Pb2CdS2Se in I4/mmm, Bi substituting for Pb, 1 in 10
functional: DFT (r2SCAN)
substitution energy: 1.2 eV